RuIrPdPt (space group P4mm) by DFT-r2SCAN -> interband part of Im ε(ω) at a photon energy of 3 eV 17, interband part of Im ε(ω) at a photon energy of 5 eV 4.8
Hf2NiCu3 (space group P4mm) by DFT-r2SCAN -> interband part of Im ε(ω) at a photon energy of 0.5 eV 28, interband part of Im ε(ω) at a photon energy of 0.75 eV 20, interband part of Im ε(ω) at a photon energy of 1 eV 21, interband part of Im ε(ω) at a photon energy of 1.25 eV 17, interband part of Im ε(ω) at a photon energy of 1.5 eV 16, interband part of Im ε(ω) at a photon energy of 2 eV 19